Simulation summary

gas-phase dissociative electron attachment e⁻ + MgCl(OtBu) → Mg(OtBu)⁻ + Cl | ωB97M-V//ωB97X-D3(BJ) (remark: not checked against measurements) | reaction threshold energy from thermochemistry at 0 K: 3.56 eV
dissociative attachment of a free electron to GeH3Br (gas phase, products GeH2Br⁻ and H) | PBE0-D3(BJ)//ωB97X-D3(BJ) (remark: not checked against measurements) | reaction threshold energy from thermochemistry at 0 K: 1.01 eV
ScAl7N8 (Cm), interstitial B, an ordered alloy, with the pure elements as reservoirs | r2SCAN with HSE06 band edges (remark: a lower state may be missing; not checked against measurements) | defect formation enthalpy with the Fermi energy at midgap: 2.69 eV | q minimizing the formation energy E_f(q) at EF = Eg/2 above the VBM: 2 e
clean (100) surface of silicon with p(2×2) ordering of buckled dimers, surface Si atom (bonded to 3 Si, and to Ta of the adsorbate; 0.4 Å below the adsorbate-free surface's top heavy atom) beside intact adsorbed TaCl5, coverage 0.85 per nm² | r2SCAN on r2SCAN+rVV10 geometries (remark: partly dissociated, with a bond stretched by over 18%; at best metastable, as a reacted form is lower) | Bader effective charge of silicon in the ground state: -0.19 e | Bader charge on Si in the core-hole state, including the charge of the hole: -1.36 e